Calculated properties

optB88-vdW gives Ga5SiP2As3Sb (Cm, No. 8) (far configuration) (remark: doubtful: it includes the strain energy of another functional's geometry) a pair interaction energy E_int (negative values indicate attraction) of -0.083 eV.
LDA gives Zr10Mo10B2C13 (P1, No. 1) (far configuration) (remark: doubtful: it includes the strain energy of another functional's geometry) a pair interaction energy E_int (negative values indicate attraction) of 0.320 eV.
PBEsol predicts that Ca9Mg9Pd16Au2Si18 (P1, No. 1) (intermediate pair) (remark: doubtful) has a pair interaction energy E_int (negative values indicate attraction) of 0.017 eV.
CHGNet 0.3.0 (machine-learned potential) predicts that ScTi7In2C4P2 (P3m1, No. 156) (intermediate pair) (remark: doubtful: the cell, or its vacuum, may be too small for this result) has a pair interaction energy E_int (negative values indicate attraction) of 0.237 eV.
PET-OMat-S (machine-learned potential) predicts that MgAl11N8As4 (P3m1, No. 156) (far configuration) has a pair interaction energy E_int (negative values indicate attraction) of -0.190 eV.
MACE-MPA-0 (machine-learned potential) predicts that CdAg5Al10 (Cm, No. 8) (far configuration) (remark: doubtful: the cells may differ in a second way, such as a distortion that only some of them made, so their differences needn't come from the stated change) has a pair interaction energy E_int (negative values indicate attraction) of -0.024 eV.
HISS gives Pd3Nb6S16Br2 (P1, No. 1) (intermediate pair) (remark: doubtful: it includes the strain energy of another functional's geometry) a pair interaction energy E_int (negative values indicate attraction) of -0.097 eV.
r2SCAN+rVV10 gives In8MgSe7 (Cm, No. 8) (near configuration) (remark: doubtful) a pair interaction energy E_int (negative values indicate attraction) of -1.272 eV.
LDA predicts that Mg11ScB4N12 (Cm, No. 8) (far configuration) (remark: doubtful: it includes the strain energy of another functional's geometry) has a pair interaction energy E_int (negative values indicate attraction) of -0.064 eV.
HSE06 predicts that NaTi7Al4N4 (Aem2, No. 39) (far configuration) (remark: doubtful: it includes the strain energy of another functional's geometry) has a pair interaction energy E_int (negative values indicate attraction) of -0.134 eV.
r²SCAN predicts that Ga2Al9InP6Sb6 (P1) (close pair) (remark: doubtful: the reference from which the result counts may be unsound) has a pair interaction energy E_int (negative values indicate attraction) of 0.036 eV.
PBEsol gives Al25Te2P27 (Cm, No. 8) (near configuration) (remark: doubtful) a pair interaction energy E_int (negative values indicate attraction) of -0.639 eV.